Calculated properties

fluorinated anatase TiO2 (001) surface bearing 4.7 terminal F/nm², etch step HBr(g) → Br (on 1 Ti) + H (on 1 O), with the surface's Ti-F formed (HBr splitting its H-Br bond, starting over Ti and O), surface area of 1.28 nm² per cell by HSE06-D3(BJ)//r²SCAN+rVV10 (remark: not checked against measurements; a higher saddle may lie on the way; the saddle covers only a later part of the step; the saddle covers only part of the step) => reverse reaction barrier 0.76 eV
BP:Ge (F-43m, [Ge] = 1.3×10²¹ cm⁻³, 3.12% of the P sublattice), periodically doped with neutral impurities, r2SCAN cell parameters from before doping, excluding SOC by LAK on r²SCAN geometries (remark: not checked against measurements) => EV − EF (undoped host with the same number of holes in jellium) 0.359 eV
amorphous In-Ga-Zn oxide (In:Ga:Zn = 1:2:1), Ga atom (bonded to 4 O; 2.70 Å from the defect) at an O vacancy holding one H (charge +1; as H on metal; the missing O was bonded to 2 Ga and 1 Zn; nearest metals Ga at 1.6 Å, Zn at 2.6 Å, Ga at 2.7 Å, Ga at 2.9 Å and Ga at 3.1 Å) by r²SCAN (remark: not checked against measurements; a learned potential made the glass; without the cell's charged background, about 0.2 eV higher per unit of positive charge; with the core hole its sign may differ) => initial-state gallium 1s core-electron binding energy minus its mean value in the film without defects 0.44 eV, change in the atom's initial-state Ga 1s binding energy on introducing the defect 0.44 eV
Ta2C (ditantalum carbide) (space group No. 164), Cl(i) diffusion, ground state Cl on an C site with that C atom ejected, highest saddle for diffusion in the (001) plane, Cl coordinated by 4 Ta and 1 C by r²SCAN => lower Cl vibrational frequency ħω normal to the jump path in a rigid host lattice 69 meV, higher vibrational energy ħω of Cl perpendicular to the migration path (host atoms fixed) 74 meV
ordered Hf0.5Zr0.5O2 (space group No. 7), Al atom occupying a Zr lattice site paired with an Y atom occupying a Zr lattice site, ordered alloy, lowest-energy configuration for each charge state by HSE06 (remark: the pair may not be bound; not checked against measurements) => lowest principal value of the force dipole tensor at defect charge q = -2, Fermi level at the top of the valence band (positive when it dilates the crystal) 0.0 eV, P2 (principal elastic dipole components ordered P1 ≤ P2 ≤ P3, positive = expansive), q = -2, EF = E_VBM 2.8 eV, largest principal value of the elastic dipole tensor in charge state -2 with the Fermi level at the VBM (positive for lattice expansion) 15.3 eV
SiC (carborundum) (space group No. 216), substitutional Nb on the Si site at the Si-core 30° Shockley partial, Burgers vector 1/6⟨112⟩, line along ⟨110⟩, glide plane (111), core structure: glide set, with its core atoms paired along the line, one defect per 12.3 Å of line by r²SCAN (remark: this method missed its lab check in Si) => segregation energy to the dislocation with EF at VBM + 0.49 eV, sign chosen so that positive means attraction 0.73 eV, segregation energy to the dislocation with EF at VBM + 1.72 eV, sign chosen so that positive means attraction 0.98 eV
the first transition state in the aqueous cleavage of the Si-O bond of Si(NH2)3-OSiH3 (a cluster model of silicon oxynitride) by H2PO4⁻, 3 further explicit waters, etchant at 1 mol/L, associative path; at this point: Si-O forms and H transfer by ωB97M-V/SMD//B3LYP-D4 => Si-O Wiberg bond order (bond to the leaving group) 0.68, IAO-derived charge of the silicon center 1.80 e, IAO-derived partial atomic charge on the O being displaced -1.02 e, Wiberg bond index of the forming Si–O bond 0.19
zircon-type ZrSiO4, Y atom occupying a Zr lattice site paired with an O monovacancy, charge 0, spin 1/2, about Cs symmetry, nucleus: O with 1 Si at 1.61 Å and 2 Zr at 2.23 to 2.25 Å, 1.61 Å from the atom with the most spin by HSE06 (remark: this charge is never the stable one) => smallest-magnitude principal value of the ¹⁷O hyperfine tensor -39.6 MHz, intermediate-magnitude principal value of the ¹⁷O hyperfine tensor -41.0 MHz, largest-magnitude principal value of the ¹⁷O hyperfine tensor -82.5 MHz, core-polarisation term of the isotropic ¹⁷O HFCC 10.3 MHz
ordered Ga0.5Al0.5Sb (space group No. 115), interstitial C atom, ordered alloy by DD-RSH-CAM (remark: a lower state may be missing; spin-orbit coupling matters here, and is left out; this method missed its lab check) => (+/0) defect level above the top of the valence band 0.15 eV, (+/0) defect level below the bottom of the conduction band 1.01 eV
Rh (space group Fm-3m), free-standing 0.98 nm diameter [100] nanowire, 21 atoms per repeat, 300 K, current along the wire by RPBE on rescaled r²SCAN geometries (remark: not checked against measurements; functionals differ widely on its moments) => ballistic-limit conductance (chemical potential shift Δμ = +0.2 eV) 13.7 G₀
tetragonal rutile tin(IV) oxide, Ga atom occupying a Sn lattice site, q = +1, defect density 1×10²⁰ cm⁻³, without phonon-carrier scattering, orientational average by PBEsol (partly with r²SCAN force constants) + T-matrix and Boltzmann transport (remark: the same calculation in r2SCAN missed its lab check on dopants that give free carriers; the defect's scattering is probably a little low) => lattice contribution to thermal conductivity at 300 K including boundary scattering with Lb = 20 nm 8.76 W/mK, lattice contribution to thermal conductivity at 300 K including boundary scattering with Lb = 100 nm 14.4 W/mK, lattice contribution to thermal conductivity at 300 K including boundary scattering with Lb = 1000 nm 20.7 W/mK
amorphous Ga2O3, Ga atom (bonded to 5 O; 3.27 Å from the defect) at interstitial H (charge -1; as H on metal; nearest metals Ga at 1.5 Å, Ga at 2.4 Å, Ga at 3.1 Å, Ga at 3.2 Å and Ga at 3.3 Å) by HSE06 on r²SCAN geometries (remark: such values missed their lab check; a learned potential made the glass; usually not the lowest form at this charge) => ⁷¹Ga C_Q 8.0 MHz
amorphous hydrogenated silicon with 10 at.% hydrogen content (simulated as H12Si108), reaction Si-H + H2S → Si-SH + H2 of one molecule with one Si-H bond, single Si–H bond (1.5 Å) chosen for a low TS energy, attacked Si with 1 H and 3 Si neighbours, leaving H with 1 Si neighbours by r²SCAN+rVV10 (remark: a learned potential made the glass; other bonds change too; some cells of the glass have a lower form) => ZPVE contribution to the reactant-complex energy (w.r.t. the infinitely separated molecule and glass) 0.07 eV
gas-phase reaction SnClF + HF → SnF2 + HCl by transition-state theory with Eckart tunneling on ωB97M-V//ωB97X-D3(BJ) (remark: this method missed its lab check on rates; overstated, as the saddle lies below the reactants) => log10 of the bimolecular rate constant in cm³/(molecule·s) at 100 °C (high-pressure limit) -12.4, log10 of the bimolecular rate constant in cm³/(molecule·s) at 200 °C (high-pressure limit) -12.4, log10 of the bimolecular rate constant in cm³/(molecule·s) at 300 °C (high-pressure limit) -12.5, log10 of the bimolecular rate constant in cm³/(molecule·s) at 400 °C (high-pressure limit) -12.5
one O2 molecule on free-standing single-layer 1H-MoS2 with two S atoms removed, one from each face, from the closest possible pair of sites by rev-vdW-DF2 on r²SCAN+rVV10 geometries (remark: r2SCAN+rVV10 missed its lab check on the few such cases measured; the molecule can also react with the sheet) => adsorption energy at the physisorption minimum (negative for binding) -0.150 eV
alpha-quartz silicon(IV) oxide, Ge atom occupying a Si lattice site paired with a S atom occupying an O lattice site, charge +1, spin 1/2, about C1 symmetry, nucleus: Ge with 3 O at 1.70 to 1.72 Å and 1 S at 2.25 Å, part of the defect, 2.25 Å from the atom with the most spin by HSE06 (remark: the isotropic part lacks core polarization) => isotropic component of the germanium-73 hyperfine tensor 10.4 MHz, ⁷³Ge axial hyperfine parameter b (defined by A∥ = a + 2b) 0.52 MHz
fluorinated monoclinic HfO2(-111), with 18.3 F per nm², N atom (bonded to 2 C and Zr; one of 2 alike) of intact adsorbed Zr(NMe2)4, coverage 0.76 per nm² by r²SCAN ΔSCF on r²SCAN+rVV10 geometries (remark: its lab check passed, but had no case like this; the surface is metastable, as it has a lower form; a bond of the surface opens) => N 1s BE (vs. E_vac of the adsorbate-free surface, one-point calibration to experiment) 404.39 eV
amorphous InGaZnO4 with 6.9 OH per nm², C atom (in C8H19N2Ta; bonded to 2 H, N and C; one of 2 alike) of the adsorbed product of the step O-H* + O-Ta(NtBu)(NEt2)2* → (O)2Ta(NtBu)(NEt2)* + HNEt2 (earlier: Ta(NtBu)(NEt2)3 binds at O-H and loses NEt2 as HNEt2), coverage 0.86 per nm² by r²SCAN ΔSCF on r²SCAN+rVV10 geometries (remark: its lab check passed, but had no case like this; one small patch, and a learned potential made the glass; the surface is metastable, as it has a lower form; the product may have lower forms) => C 1s BE (vs. E_vac of the adsorbate-free surface, one-point calibration to experiment) 289.84 eV
polar orthorhombic (Pca21) ZrO2 with Sc on 6.25% of the cation sites and H on 3.12% of the anion sites, stress-free, one quasi-random Zr30Sc2O62H2 cell by LDA => average low-frequency dielectric constant at constant strain 24.0, low-frequency dielectric constant along [100], the long axis, at constant strain 20.7, low-frequency dielectric constant along [010], clamped cell 25.6, static k value along the polar c axis at fixed strain 25.6
surface reaction Ir(CH2CHCH2)2(ads) + O(ads) → Ir(CH2CHCH2)(CH2CHCH)(ads) + OH(ads) on Ir(100) by harmonic transition-state theory on optB88-vdW//rev-vdW-DF2 (remark: the same calculation in rev-vdW-DF2 missed its lab check on barriers) => 200 °C forward rate constant per site at unit coverages, log10(k/s⁻¹) 4.4, 300 °C forward rate constant per site at unit coverages, log10(k/s⁻¹) 5.8, 400 °C forward rate constant per site at unit coverages, log10(k/s⁻¹) 6.8, log10 of the backward rate constant in site⁻¹ s⁻¹ at 300 °C and unit coverages 2.7
diffusion of the interstitial H along the coincidence interface of tetragonal MoSi2(110) with two sheets of graphene, matched at 4:13 surface cells, rotated by 13.9°, graphene strained by 2.1% and 1.8% by RPBE+D4 (remark: the same calculation in r2SCAN missed its lab check; an idealized interface) => ΔE_seg (reference: same defect in bulk MoSi2, negative = segregation favored) -1.04 eV
α-AlF3(01-12) at its fivefold site, reaction Al(OiPr)* + 2 F* → Al vacancy + AlF2(OiPr)(g) at a top Al atom (originally bonded to 5 F), 1.92 nm² cell by RPBE//r²SCAN+rVV10 (remark: not checked against measurements) => ΔE_des of the etch product 3.00 eV
In atom occupying an Ru site in amorphous Ru46W28N26, avg. over sites by RPBE on r²SCAN geometries (remark: not checked against measurements; a learned potential made the glass; the glass settled further at some sites; only 2 sites gave a value) => substitution energy relative to bulk In and bulk Ru 0.58 eV
the transition state of the gas-phase protolysis BH2CH3 + H2 → BH3 + CH4, singlet path by ωB97X-D3(BJ) => B···C separation in the bond undergoing cleavage 1.77 Å, B–C Mayer BO (bond being broken) 0.70, d(H–H) of the breaking bond 1.11 Å, breaking-bond H-H bond order (Mayer) 0.34, r_B–H (forming bond) 1.28 Å, Mayer's bond order for the nascent boron-hydrogen bond 0.57
the reaction Al(acac)I* → AlI* + acac* on Al-terminated NiAl(100), acac: acetylacetonate by optB88-vdW//rev-vdW-DF2 (remark: this method puts whole depositions too far uphill) => ΔrE for separately adsorbed species 0.06 eV
Langmuir–Hinshelwood step RuF5* + H* → RuF4* + HF* on the (0001) surface of Ru precovered with 11.8 H per nm², in-plane cell area 1.02 nm² by harmonic transition-state theory on rev-vdW-DF2 (remark: this method missed its lab check on clean surfaces' barriers; only an estimate, as no saddle converged; may be too fast, as any rise to the separated fragments isn't counted) => 200 °C forward rate constant per site at unit coverages, log10(k/s⁻¹) -2.5, 300 °C forward rate constant per site at unit coverages, log10(k/s⁻¹) 0.3, 400 °C forward rate constant per site at unit coverages, log10(k/s⁻¹) 2.3
clean GaN(10-10) surface, surface Ga atom (bonded to 3 N, and to O of the adsorbate; level with the adsorbate-free surface's top heavy atom; Ga-N 1.87 to 1.95 Å, Ga-adsorbate O 2.16 Å) beside intact adsorbed CO2, adsorbed at an areal density of 1.01/nm² by r²SCAN ΔSCF on r²SCAN+rVV10 geometries (remark: its lab check passed, but had no case like this; its calibration, in a metal, may not carry over) => Ga 2p3/2 BE (vs. E_vac of the adsorbate-free surface, one-point calibration to experiment) 1122.11 eV
gas-phase reaction TiCl2F2 + HF → TiClF3 + HCl by ωB97M-V//ωB97X-D3(BJ) (remark: this method missed its lab check on activation energies) => activation enthalpy ΔH‡ at 298 K for the singlet pathway from isolated reactants 22.1 kJ/mol
monoclinic HfO2(010) between tungsten(110) electrodes, Hf atom (bonded to 5 O at 2.08 to 2.18 Å and 1 W at 3.15 Å; 4.3 Å from the defect's centre; 3.0 Å into the monoclinic HfO2(010) from the electrode's outer plane) at N on O's site (1.5 Å outside the electrode's outer plane) in a stack by LAK ΔSCF on r²SCAN geometries (remark: atoms' shifts narrowly missed their lab check; one small model of the interface; atoms move off their sites; a final state screened by an electron from the metal, up to 1 eV under the poorly screened one; the oxide's binding energies are probably too high) => offset of the solid's Fermi-referenced Hf 4f binding energy from the vacuum-referenced Hf 4f ionization energy of gaseous HfF4 -8.83 eV
single Sr atom on freestanding 1H-MoS2 monolayer with one S vacancy in the top S layer, adatom arriving from the upper side, at its relaxed position by r²SCAN+rVV10 => closest Sr–S distance 3.24 Å
bare NiSi(010), in the setting Pnma, whose b is the shortest axis, I atom (bonded to Si, and to Si of the surface) of intact adsorbed SiI4, coverage 0.89 per nm² by r²SCAN+rVV10 (remark: the thin slab distorts; the surface is metastable, as it has a lower form; partly dissociated, with a bond stretched by over 18%; at best metastable, as a reacted form is lower) => I–Si bond length 2.71 Å, d(I–Si_surf) 2.72 Å, height above the topmost non-hydrogen atom of the adsorbate-free surface 2.5 Å
bixbyite In2O3 (space group Ia-3), Tc on In's site, charge +2, spin 1, on the In site with 6 O at a mean 2.19 Å, about C2 symmetry, nucleus: In with 6 O at 2.12 to 2.36 Å, 3.87 Å from the atom with the most spin, mean of 2 alike by HSE06 (remark: the isotropic part lacks core polarization) => ¹¹⁵In hyperfine A-tensor eigenvalue with the smallest absolute value 9.05 MHz, principal ¹¹⁵In hyperfine coupling constant of intermediate magnitude 9.10 MHz, largest-magnitude principal value of the ¹¹⁵In hyperfine tensor 12.0 MHz